Simulation summary

With DFT (r2SCAN), we obtain for Mg7Ag (#225) a volume of 21.3 Å³/atom. Calculations on CsNi2Se2 (#65) with DFT (r2SCAN) yield a volume of 23.5 Å³/atom.